Formula, Space group, Case, Theory, Remark, Result
orthorhombic Hf3TiC2N2, No. 25, -, MACE-MPA-0 (machine-learned potential), -, isotropic shear modulus μ (Hill approximation) 187.7 GPa; Young's modulus E in the Hill approximation 458.7 GPa; VRH Poisson's ratio 0.222; polycrystalline longitudinal sound velocity 6.788 km s⁻¹; transverse sound velocity v_t of the polycrystalline aggregate 4.056 km s⁻¹; Debye temperature derived from elastic moduli 591.0 K
famatinite (Cu3SbS4), -, -, LDA (VWN), -, density of states within about 0.4 eV of the Fermi energy 0.297 states/eV per atom
Al4P2AsSb, Pmm2, -, GFN1-xTB (tight binding), -, compression modulus 69 GPa
Ca2MgPAs, Cmc21, +0.8% biaxial strain in the (010) plane, r2SCAN meta-GGA, -, maximum distance from Mg to its first-shell neighbors 2.745 Å; lattice strain Δd/d_0 of the (010) planes -0.553 %
Mg2Y6Ga3Si, I4mm, -, GGA-PBEsol, -, polycrystalline longitudinal sound velocity 4.486 km s⁻¹; transverse sound velocity v_t of the polycrystalline aggregate 2.418 km s⁻¹; Debye temperature derived from elastic moduli 282.1 K
tetragonal Ni8Sn, No. 139, -, HSE03, doubtful: it relaxed to a cell whose proportions differ from the given one's by over 8%, net magnetization 0.6 μB/atom
SnSi11, P3m1, -, TPSS, doubtful: it includes the strain energy of another functional's geometry, formation enthalpy 0.1 eV atom⁻¹
hexagonal GdNiAs, No. 194, -, SevenNet-0 (machine-learned potential), -, lowest zone-centre optic mode frequency (negative when imaginary) 39.42 cm^-1